RPBE//rev-vdW-DF2 run on surface-bound CH2C(CH)CH2 on aluminum-terminated Ni2Al3(10-11) (remark: the same calculation in rev-vdW-DF2 missed its lab check) finished: ΔE_form (ref. CH4(g) and H2(g)) = 4.00 eV
r2SCAN+rVV10//rev-vdW-DF2 run on I-precovered Mo(110) (5.3 I per nm²) with adsorbed HCOO, slab area 1.12 × 10⁻¹⁴ cm² per cell (remark: the same calculation in rev-vdW-DF2 missed its lab check on clean surfaces) finished: energy of formation from H2O(g), CH4(g) and H2(g) = 0.75 eV, ΔE_ads relative to the clean surface (positive = weaker adsorption) = 0.85 eV
r2SCAN+rVV10//rev-vdW-DF2 run on HfH(NH2)CpCl adsorbed on Hf/N-terminated HfN(100) (remark: the same calculation in rev-vdW-DF2 missed its lab check) finished: formation energy w.r.t. Hf(s) + CH4(g) + HCl(g) + NH3(g) + H2(g) = -0.96 eV
HSE06+D3(BJ) run on W on Hf's site near the interface of amorphous HfO2 on monolayer WS2, 2.8 Å into the amorphous HfO2 from interface 1, at a site bonded to 6 O, Fermi level at the VBM of monolayer WS2, against bcc W and hcp Hf (remark: one site in one model; not converged with the cell's size; a hybrid's energy for a metal is a doubtful reference; not checked against measurements) finished: defect formation energy in charge state +2 = 1.84 eV, defect formation energy in charge state +1 = 3.80 eV, defect formation energy in charge state 0 = 6.76 eV
optB88-vdW//rev-vdW-DF2 run on Al(CH3CH(CH2)CH3)3Br on Al-terminated D0_23 ZrAl3(110) (remark: the same calculation in rev-vdW-DF2 missed its lab check) finished: energy of formation from Al(s), HBr(g), CH4(g) and H2(g) = 4.39 eV
RPBE//rev-vdW-DF2 run on CH3CHI adsorbed on Ru(0001) precovered with trimethylenemethane at 2.9 per nm², 1.02 nm² cell, tmm: trimethylenemethane (remark: the same calculation in rev-vdW-DF2 missed its lab check on clean surfaces) finished: energy of formation from CH4(g), HI(g) and H2(g) = 3.87 eV, ΔE_ads relative to the clean surface (positive = weaker adsorption) = 0.54 eV
HISS run on oxygen vacancy (V_O) close to the interface between amorphous HfO2 and amorphous In2O3, 5.0 Å into the a-In2O3 layer from interface 1, bonded to 4 In, EF at EV(a-In2O3), reference: O2 molecules (remark: one site in one model; the defect moves or rebonds away from this site; not converged with the cell's size; a lower structure may be missing; not checked against measurements) finished: defect formation energy in charge state +2 = -4.49 eV
HISS run on O-site N in amorphous Ga-Zn mixed oxide ([Ga]:[Zn] = 1:1), relative to half a molecule each of N2 and O2, electron chemical potential at the CBM, O site originally bonded to Ga at 1.85, 1.86 and 1.87 Å (remark: a learned potential made the glass; not checked against measurements, and a related check on crystals missed; one site in one model) finished: formation energy in charge state +1 = 6.96 eV, formation energy in charge state -1 = 3.33 eV
HSE06 run on oxygen interstitial in a-InGaZnO4, at a site where it rests at charge 0 as a peroxide ion, with O bonded to Ga at 1.86 Å, Ga at 2.25 Å, and O bonded to Zn at 1.92 Å, Fermi level at the conduction band minimum, against ½O2 (remark: a learned potential made the glass; not checked against measurements, and a related check on crystals missed; one site in one model) finished: formation energy in charge state -2 = -1.55 eV
RPBE//rev-vdW-DF2 run on acac adsorbed on Al/Cu-terminated θ-CuAl2(101), acac: acetylacetonate (remark: the same calculation in rev-vdW-DF2 missed its lab check) finished: energy of formation from CH4(g), H2O(g) and H2(g) = 5.17 eV
r2SCAN+rVV10//rev-vdW-DF2 run on SiHOCH(CH3)2 adsorbed on Si/Ti-terminated C54-TiSi2(131) (axes a < b < c) (remark: the same calculation in rev-vdW-DF2 missed its lab check) finished: reaction energy of formation from gaseous CH4, H2O, SiH4 and H2 = -0.33 eV
RPBE//rev-vdW-DF2 run on CH3CO adsorbed on Rh(111) precovered with 11.9 O per nm², 1.01 nm² cell (remark: the same calculation in rev-vdW-DF2 missed its lab check on clean surfaces) finished: energy of formation from CH4(g), H2O(g) and H2(g) = 3.20 eV, ΔE_ads relative to the clean surface (positive = weaker adsorption) = 0.86 eV